activated complex for oxygen diffusion into the (0001) face of ruthenium, O at 1.7 at./nm², between its strongest binding sites on the surface and within 2.15 Å below it by rev-vdW-DF2 -> lower transverse-mode frequency of oxygen in the rigid-lattice approximation 461 cm^-1, higher frequency of the two O modes orthogonal to the reaction coordinate in a rigid host 666 cm^-1
amorphous InGaZnO<sub>4</sub> cooled from the melt at 3 K/ps, O atom (bonded to 1 In and 4 Zn; 3.52 Å from the defect) at an O vacancy (charge 0; the missing O was bonded to 2 In and 1 Zn; nearest metals Zn at 1.6 Å, In at 1.9 Å, In at 1.9 Å, Ga at 3.3 Å and Zn at 3.6 Å) by HSE06 on r2SCAN geometries (remark: such values missed their lab check; a learned potential made the glass) -> nuclear quadrupole coupling constant C_Q of ¹⁷O -2.53 MHz
the gas-phase reaction Fe(dmamp)2 → Fe(dmamp) + dmamp, dmamp: 1-dimethylamino-2-methyl-2-propoxo by a collision-limit estimate on ωB97M-V//PBE0-D3(BJ) (remark: not checked against measurements; the functionals disagree widely; a ground state's spin is unsure) -> common logarithm of an upper bound on the high-pressure-limit rate constant in s⁻¹ at 200 °C -31.0, common logarithm of an upper bound on the high-pressure-limit rate constant in s⁻¹ at 300 °C -21.8, common logarithm of an upper bound on the high-pressure-limit rate constant in s⁻¹ at 400 °C -15.3
zinc blende gallium monophosphide (space group F-43m, No. 216), interstitial tantalum atom (Ta<sub>i</sub>) by DD-RSH-CAM (remark: a lower state may be missing; a further charge may be stable; this method missed its lab check) -> most positive stable charge 2 e, lowest stable charge state q -1 e
SiO<sub>2</sub>(101) surface in the α-cristobalite phase with a silanol number of 4.9 OH/nm² (single silanols), etch step (*O)3Si(OCH3) + HCl(g) → (*O)2SiCl(OCH3) + *OH (HCl breaking the Si-O back bond), 1.63 nm² supercell by r2SCAN+rVV10 -> zero-point contribution to the activation barrier measured from the adsorbed reactant 0.07 eV, ΔE<sub>ZPE</sub> of the transition state vs. separated reactants 0.12 eV, ZPE correction to E<sub>ads</sub> (before reaction) 0.05 eV, zero-point term in the energy of reaction, referenced to the separated reactants 0.12 eV
otherwise chlorine-terminated Si(001) 2x1 surface, reaction Cl* + H* → HCl(g) (recombinative desorption) at the two atoms of one dimer (Si-Cl and Si-H), surface cell area 2.36 nm² by transition-state theory on rev-vdW-DF2//r2SCAN+rVV10 (remark: r2SCAN+rVV10 missed its lab check on barriers; the products lie above the transition state; the saddle may be that of another motion) -> common logarithm of the reaction rate constant over the barrier (s⁻¹) at T = 400 °C -3.6, common logarithm of the reaction rate constant over the barrier (s⁻¹) at T = 600 °C 0.5, common logarithm of the reaction rate constant over the barrier (s⁻¹) at T = 800 °C 3.1, common logarithm of the reaction rate constant over the barrier (s⁻¹) at T = 1000 °C 4.8
missing oxygen atom in amorphous In-Ga-Zn oxide with In, Ga and Zn in the atomic ratio 5:1:3 by r2SCAN + transition-state theory (remark: a learned potential made the glass; not checked against measurements) -> std. dev. over samples of the defect's diffusion activation energy, q = +2, 100–400 °C 0.27 eV
nitrogen substituting for oxygen in amorphous gallium zinc oxide with Ga:Zn = 1:1, site: O, original bonds: O–Ga 1.80 Å, O–Ga 1.83 Å, O–Zn 1.95 Å by HISS (remark: a learned potential made the glass; not checked against measurements, and a related check on crystals missed; a single hole may be bound too weakly; one site in one model) -> (+/0) charge transition level below the CBM 1.96 eV, (0/-) charge transition level below the CBM 1.06 eV, (+/0) charge transition level above the VBM 1.95 eV, (0/-) charge transition level above the VBM 2.85 eV
bond scission in adsorbed SiHCl<sub>3</sub> yielding SiCl<sub>3</sub>* + H* on the Si/Ti-terminated (131) plane of the C54 polymorph of TiSi<sub>2</sub> (Miller indices for a < b < c) by r2SCAN+rVV10//rev-vdW-DF2 (remark: the same calculation in rev-vdW-DF2 missed its lab check; further bonds break past the saddle) -> forward barrier E<sub>a</sub>,fwd, referenced to the adsorbed reactant 0.27 eV, E<sub>TS</sub> relative to the gas-phase reactant -0.73 eV
Sr substituting for Hf at the 180° domain wall on (100) in ferroelectric orthorhombic (Pca2_1) HfO<sub>2</sub>, with the tetragonal pattern reversed and the polar layers in register, charge -2, defect at (0, 0, 0) of the non-polar parent's cell, one defect per 51 Å² of wall, wall moving with oxygen crossing the cation plane by PBEsol on r2SCAN+rVV10 geometries (remark: not checked against measurements) -> ΔE‡ for motion of the undefected domain wall, same area of wall 0.103 eV
FSG (SiOF) with 7 at.% F (modeled as Si<sub>36</sub>F<sub>8</sub>O<sub>68</sub>), reaction Si-O + HCl → Si-Cl + H-O of one molecule with one Si-O bond, one scissile bond of 1.62 Å selected for a low-lying transition state, with 4 O around the target Si and 2 Si around the leaving O, whose other bond is at 131° to it by r2SCAN+rVV10 (remark: barely checked against measurements; the glass is a bond-switching model; probably about 0.2 eV too low, to judge by coupled cluster on molecules; leaves out any barrier to the bond's final parting; a higher saddle may lie on the way) -> reaction barrier measured from the free molecule and the empty glass 0.83 eV, energy barrier relative to the most stable pre-reaction complex at the bond 1.19 eV
neutral Kr atom interacting with a neutral Te atom in vacuum, lowest state found, repulsive part of V(R), classical collision of moving Kr with stationary Te, lab-frame projectile energy by scalar-relativistic r2SCAN (remark: not checked against measurements) -> −(1/N)(dE/dx)_n at E = 166 eV 433 eV Å², −(1/N)(dE/dx)_n at E = 497 eV 795 eV Å², −(1/N)(dE/dx)_n at E = 1657 eV 1450 eV Å², −(1/N)(dE/dx)_n at E = 4970 eV 2270 eV Å²
amorphous Al<sub>2</sub>O<sub>3</sub> surface with an OH density of 7.2 nm⁻², tetrakis(dimethylamido)hafnium adsorbed on a full inhibitor layer of acetylacetone (enol) (bound by Hacac + OH* → C5H7O2* + H2O; 3.6 per nm²), less one molecule per cell,, 1.11 nm² surface unit cell by r2SCAN+rVV10 (remark: not checked against measurements; one patch of a glass that a learned potential made; the slab has a lower form) -> adsorption energy for molecular (undissociated) adsorption, negative if favourable -0.80 eV
the gas-phase protolysis Ru(C2H5)Cp(CO)2 + HCl → RuCpCl(CO)2 + C2H6 by PW6B95-D3(BJ)//ωB97X-D3(BJ) (remark: the same calculation in ωB97M-V missed its lab check on transition metals' reaction enthalpies) -> enthalpy of reaction at 298 K -99.7 kJ mol⁻¹
Si<sub>3</sub>Ge:P (host space group P-4m2, [P] = 1.9×10²⁰ cm⁻³, 1.56% of Ge sites), neutral dopants arranged periodically in an ordered alloy, fixed undoped r2SCAN cell, without spin-orbit interaction by DFT (r2SCAN) (remark: not checked against measurements) -> energy shift of the top of the valence band on doping, with the cores of the host atoms lined up -0.011 eV, VBM spectral weight 98 %, VBM weight on P 0.2 %, CBM shift upon doping, with host-core alignment -0.032 eV, Bloch character retained by the conduction band edge 98 %, phosphorus character of the conduction band edge 1.6 %
WF<sub>6</sub> on m-HfO<sub>2</sub>(-111) bearing 2.3 singly coordinated OH, 2.3 bridging OH and 2.3 molecular H<sub>2</sub>O per nm², undissociated, 0.76 molecules/nm² by HSE06-D3//r2SCAN+rVV10 (remark: not checked against measurements; a bond of the surface opens) -> adsorption energy E<sub>ads</sub> (negative = exothermic) -2.58 eV
In-substituted ZnO (P63mc, Zn-site dopant fraction 1.39%, dopant density 5.9×10²⁰ cm⁻³), neutral dopants in a periodic supercell, undoped r2SCAN lattice parameters, without SOC by LAK on r2SCAN geometries (remark: not checked against measurements) -> energy shift of the top of the valence band on doping, with the cores of the host atoms lined up -0.015 eV, VBM spectral weight 98 %, VBM weight on In 0.0 %, CBM shift upon doping, with host-core alignment -0.080 eV, Bloch character retained by the conduction band edge 98 %, indium character of the conduction band edge 3.9 %
amorphous gallium zinc oxide with an atomic Ga:Zn ratio of 5:1, O atom (neighbours Ga at 1.83 Å (which has 3 O), Zn at 1.91 Å (5 O), Zn at 1.97 Å (4 O); 3.34 Å from the defect) at an O vacancy (charge +1; the missing O was bonded to 3 Ga; nearest metals Ga at 1.8 Å, Ga at 1.9 Å, Ga at 2.5 Å, Zn at 3.1 Å and Ga at 3.4 Å) by HSE06 on r2SCAN geometries (remark: a learned potential made the glass; this form is never the stable one in HSE06) -> integrated s spin density within the atom's PAW sphere 0.005 electrons, p-projected spin density integrated over the atomic PAW sphere 0.054 electrons
amorphous HfSiO<sub>4</sub> network, one H2O molecule, diffusion bottleneck in a single cell, its center 1.93 Å from the closest atom of the guest-free glass, closest contact d(H–O) = 1.71 Å by r2SCAN+rVV10 (remark: a learned potential made the glass; for the intact gas, which may also react with the glass; the gas only turns or shifts at the saddle; the barrier is only a lower bound for its path) -> jump distance 0.4 Å, maximum displacement of any glass atom between the initial and final states of the hop 0.2 Å, single-hop migration barrier from the shallower site (coarser settings) 1.91 eV, diffusion barrier of that individual hop from its more stable site, with coarser settings 1.93 eV
the gas-phase dissociative electron attachment e⁻ + IrO2F2 → IrOF2⁻ + O by B2GP-PLYP-D3(BJ)//ωB97X-D3(BJ) (remark: not checked against measurements; spin-contaminated) -> thermochemical threshold E<sub>th</sub>(0 K) 0.30 eV
the reaction CH3CH* → CH3C* + H* on Mo/N-terminated β-Mo2N(001) by RPBE//rev-vdW-DF2 (remark: not checked against measurements) -> ΔE of reaction with adsorbates at infinite separation -0.54 eV
amorphous indium gallium zinc oxide with an atomic ratio of In:Ga:Zn = 3:1:2, O atom (neighbours Ga at 1.88 Å (which has 4 O), Zn at 1.90 Å (4 O), Zn at 1.95 Å (4 O), Zn at 2.10 Å (4 O)), no defects, quench #4, broadening = 1 eV, energy calibrated to expt. ZnO peak by r2SCAN with a full core hole (remark: such values missed their lab check; a learned potential made the glass) -> O K-edge XANES onset energy at σ = 0.25 Mb 532.70 eV, spectral centroid E<sub>c</sub> of the oxygen K-edge absorption in the range 528 to 548 eV 538.72 eV, O K-edge XANES peak energy (peak 1 of 2) 537.4 eV, O K-edge NEXAFS peak energy (2nd peak out of 2) 544.7 eV
amorphous indium gallium oxide with an atomic In:Ga ratio of 3:1, In atom (bonded to 5 O; to 6 O without the defect; 3.58 Å from the defect) at an O vacancy (charge +2; the missing O was bonded to 2 In and 1 Ga; nearest metals In at 2.4 Å, In at 2.5 Å, Ga at 3.0 Å, In at 3.2 Å and Ga at 3.4 Å) by DFT (r2SCAN) (remark: not checked against measurements; a learned potential made the glass; without the cell's charged background, about 0.2 eV higher per unit of positive charge; with the core hole its sign may differ) -> initial-state In 1s core-level binding energy shift relative to the In average in the defect-free film 0.23 eV, In 1s binding energy shift in the initial-state approximation, relative to the same atom without the defect 0.03 eV
elementary step Mo(C<sub>6</sub>H<sub>6</sub>)<sub>2</sub>* → Mo(C<sub>6</sub>H<sub>6</sub>)* + C<sub>6</sub>H<sub>6</sub>* over Mo(110) in the presence of 4.6 preadsorbed NH species per nm², 1.75 nm² surface supercell by r2SCAN+rVV10//rev-vdW-DF2 (remark: the same calculation in rev-vdW-DF2 missed its lab check on clean surfaces' barriers; the clean surface's value is doubtful; the saddle is mainly another motion than the bond's breaking; it binds differently on the clean surface) -> ΔE<sub>TS</sub> relative to the clean surface (gas-phase reference for both) 1.79 eV
NbSi2 (space group P6222), free-standing 0.66 nm thick (0001) film, 3 atomic layers, 300 K, current along [11-20] by PBEsol on rescaled r2SCAN geometries (remark: not checked against measurements) -> ballistic conductance per unit width 5.22 G₀/nm, Sharvin conductance per unit area 0.617 ×10¹⁵ S/m², per-area ballistic conductance ratio (G/A)/(G/A)_bulk 1.71, conductivity ratio σ/σ<sub>bulk</sub> assuming equal, constant relaxation times 1.46
amorphous indium gallium zinc oxide with an atomic ratio of In:Ga:Zn = 1:2:1, Ga atom (bonded to 4 O; 3.28 Å from the defect) at an O vacancy holding two H (charge +2; as one H on metal and a hydroxyl; the missing O was bonded to 1 In, 2 Ga and 1 Zn; nearest metals Zn at 1.8 Å, In at 2.0 Å, Ga at 2.4 Å, Ga at 2.8 Å and Ga at 3.2 Å) by LAK on r2SCAN geometries (remark: such values missed their lab check; a learned potential made the glass; includes a lasting rearrangement of the glass) -> quadrupole interaction constant C_Q of the ⁷¹Ga nucleus 38.6 MHz
W(110) with Zn in a quarter of its top layer by RPBE (remark: the added element's arrangement is assumed) -> workfunction 4.55 eV
bixbyite (Ia-3) Y<sub>2</sub>O<sub>3</sub> with a hydroxylated (111) face carrying bridging OH at an areal density of 3.1 nm⁻², Cl atom (in Cl3Hf; bonded to Hf, and to Y of the surface; accepting an H bond from O) of the adsorbed product of the step O-H* + HfCl4 → O-HfCl3* + HCl, 0.52 nm⁻² coverage by r2SCAN ΔSCF on r2SCAN+rVV10 geometries (remark: its lab check passed, but had no case like this; the product may have lower forms) -> E<sub>B</sub>(Cl 2p3/2) (adsorbate-free surface E<sub>vac</sub> = 0, calibrated to one experimental line) 202.16 eV
solid Mo(C5Me5)(NtBu)Cl2, molecular crystal, space group P212121, 4 formula units per primitive cell by rev-vdW-DF2 (remark: this method missed its lab check on differences between like compounds; this functional's sublimation energies depend on the pseudopotentials) -> static sublimation energy without vibrational contributions 114.6 kJ mol⁻¹, estimated sublimation enthalpy ΔH<sub>sub</sub> at 298 K (static ΔE<sub>sub</sub> − 2RT) 109.6 kJ mol⁻¹, crystal dissociation energy into unrelaxed monomers 120.8 kJ mol⁻¹, negative of the intramolecular strain energy in the crystal -6.2 kJ mol⁻¹
B/P co-doped amorphous silica (3 B and 2 P per 14 Si, Si<sub>28</sub>B<sub>6</sub>P<sub>4</sub>O<sub>75</sub> supercell), one N2 molecule, passing through a ring of 5 Si, 2 B and 7 O at one cell's bottleneck, centered 1.97 Å from the nearest atom of the glass before gas insertion, closest approach N to B 2.59 Å by r2SCAN+rVV10 (remark: the glass is a bond-switching model) -> jump distance 9.5 Å, maximum displacement of any glass atom between the initial and final states of the hop 0.2 Å, single-hop migration barrier from the shallower site (coarser settings) 1.01 eV, diffusion barrier of that individual hop from its more stable site, with coarser settings 1.04 eV
TaOI⁺ formation from gas-phase TaOI<sub>2</sub> (e⁻ + TaOI<sub>2</sub> → TaOI⁺ + I + 2e⁻) by PBE0-D3(BJ)//ωB97X-D3(BJ) (remark: not checked against measurements) -> thermochemical threshold E<sub>th</sub>(0 K) 11.47 eV
amorphous Si3N4 with 4.3 NH2 and 4.3 NH per nm², inhibitor layer of benzoic acid (bound by PhCOOH + NH2* → C7H5O2* + NH3), 1.16 nm² cell, 0.9 molecules per nm² by r2SCAN+rVV10 (remark: one patch of a glass that a learned potential made; the slab has a lower form) -> covered area fraction (van der Waals spheres) 0.29, maximum pinhole diameter 8.1 Å, mean molecular height above the surface, measured to the topmost atom 4.6 Å